Simulation summary

Formula & Space group & Functional & Result \\
\hline
Pd3HfSr2Sb4 & P-4m2 & r2SCAN meta-GGA & ρλ product along the least favorable axis 124 ×10⁻¹⁶ Ω m² \\
GaInHf4C2 & P-6m2 & r2SCAN meta-GGA & ρλ product along the least favorable axis 88.7 ×10⁻¹⁶ Ω m² \\
MnCuCsSe3 & P21/m & r²SCAN+rVV10 & ρλ product along the least favorable axis 245 ×10⁻¹⁶ Ω m²; spin polarization of the current 56 % \\
Y3Ru4Ga4 & Immm & r2SCAN meta-GGA & ρλ product along the least favorable axis 44.6 ×10⁻¹⁶ Ω m²; spin polarization of the current 2 % \\
AlMo2V5 & I4/mmm & r2SCAN meta-GGA & ρλ product along the least favorable axis 10.5 ×10⁻¹⁶ Ω m² \\
ZrTa2W & P4/mmm & r2SCAN meta-GGA & ρλ product along the least favorable axis 11.2 ×10⁻¹⁶ Ω m² \\
ordered Zr0.5Ti0.5V2 & I-4m2 & r2SCAN meta-GGA & ρλ product along the least favorable axis 13.3 ×10⁻¹⁶ Ω m² \\
Au6MgLi5 & P2/m & r2SCAN meta-GGA & ρλ product along the least favorable axis 11.8 ×10⁻¹⁶ Ω m² \\
AlSc5Sb2 & I4/mcm & r2SCAN meta-GGA & ρλ product along the least favorable axis 52.4 ×10⁻¹⁶ Ω m²; spin polarization of the current 7 % \\
pentaniobium trisilicide & I4/mcm & r2SCAN meta-GGA & ρλ product along the least favorable axis 23.5 ×10⁻¹⁶ Ω m² \\
Ni2Y2Si & C2/c & r2SCAN meta-GGA & ρλ product along the least favorable axis 28.8 ×10⁻¹⁶ Ω m² \\
NiCa2O3Br & P4/nmm & r²SCAN+U+rVV10 & ρλ product along the least favorable axis 906 ×10⁻¹⁶ Ω m²; spin polarization of the current 100 % \\
TaCuGaAl & Pmmm & r2SCAN meta-GGA & ρλ product along the least favorable axis 17.3 ×10⁻¹⁶ Ω m² \\
PdNiY3 & C2/m & r2SCAN meta-GGA & ρλ product along the least favorable axis 34.5 ×10⁻¹⁶ Ω m² \\
Ni12Ca2Si7 & P-6 & r2SCAN meta-GGA & ρλ product along the least favorable axis 28.0 ×10⁻¹⁶ Ω m² \\
ZnAs4 & P21/c & r2SCAN meta-GGA & ρλ product along the least favorable axis 505 ×10⁻¹⁶ Ω m² \\